According to HSE06, Pb2Cl3F in P2/c has a theoretical minimum vertical gap between the valence and conduction bands of 4.50 eV, a ρ of 5.31 g/cc and an E_compound − E_competing phases of 52 meV per atom.

According to r²SCAN+U, RaFeO3 in C2/c has a theoretical minimum vertical gap between the valence and conduction bands of 1.16 eV.

According to r²SCAN+rVV10, CrWI6 in #146 has a theoretical minimum vertical gap between the valence and conduction bands of 0.68 eV.

At the HSE06 level, RhOCl in #59 shows a theoretical minimum vertical gap between the valence and conduction bands of 1.83 eV.

At the HSE06 level, BaPbP2S6 in #7 shows a theoretical minimum vertical gap between the valence and conduction bands of 3.29 eV.

At the r2SCAN level, Ba4Fe3HfO12 in R3m shows a theoretical minimum vertical gap between the valence and conduction bands of 0.17 eV.

At the r²SCAN+rVV10 level, (PHF2)(HPOF2) in #2 shows a theoretical minimum vertical gap between the valence and conduction bands of 5.15 eV.

According to HSE06, LiBaBr2Cl in #63 has a theoretical minimum vertical gap between the valence and conduction bands of 5.51 eV.

At the r2SCAN level, Cs2TlAgF6 in #166 shows a theoretical minimum vertical gap between the valence and conduction bands of 1.49 eV.

At the HSE06 level, Tl2Pt3S4 in #69 shows a theoretical minimum vertical gap between the valence and conduction bands of 1.75 eV.

According to HSE06, ScCrN2 in C2/m has a theoretical minimum vertical gap between the valence and conduction bands of 2.22 eV.

At the r2SCAN level, LiCo2FeS4 in #5 shows a theoretical minimum vertical gap between the valence and conduction bands of 0.59 eV.

At the HSE06 level, ZnBe2N2 in #186 shows a theoretical minimum vertical gap between the valence and conduction bands of 3.68 eV, a ρ of 4.54 g/cc and an E_compound − E_competing phases of 74 meV per atom.

According to r²SCAN+U, Mn2OF2 in P-1 has a theoretical minimum vertical gap between the valence and conduction bands of 2.17 eV.

At the r²SCAN+rVV10 level, Na2HgO2 in #139 shows a theoretical minimum vertical gap between the valence and conduction bands of 2.09 eV.

Measurements on TlF (Pbcm) find a density of 8.23 g/cm³ (277 K). According to HSE06, tetragonal TlF in #129 has a theoretical minimum vertical gap between the valence and conduction bands of 4.20 eV, a ρ of 7.69 g/cc and an E_compound − E_competing phases of 10 meV per atom.